Computed values

When PtPd5Si3 [Amm2] is calculated with WC, the density of states within about 0.4 eV of the Fermi level is 0.215 states/eV per atom.
We ran PBE0@PBE on a 2D sheet of WMoSeTe3 [Pm] (2-layer stack) and found that its theoretical smallest direct gap is 2.019 eV.